crystal, space group, method, bulk modulus B0 [GPa]
Ag8 Au3 Pd1, P2/m, DFT (r2SCAN), 121
O4 P1 Rb3, Pnma, DFT (r2SCAN), 38
ordered FeSb1.5As0.5, Pm, DFT (r2SCAN), 79
Co1 Pt2 V1, P4/mmm, DFT (r2SCAN), 218
Ba1 P2 Rh2, I4/mmm, DFT (r2SCAN), 94
Fe1 Pd2, I4/mmm, DFT (r2SCAN), 178
Ba1 F6 V1, P-1, r²SCAN+U, 41
La1 S1 Se1 Sr1, R3m, r²SCAN+rVV10, 64
Be2 Cd1 Se3, Fdd2, DFT (r2SCAN), 67
Sr2PtCuAl4, Amm2, DFT (r2SCAN), 59
Bi1 Mg4, I4/m, DFT (r2SCAN), 42
Bi2 Ca1 O4, Fdd2, DFT (r2SCAN), 84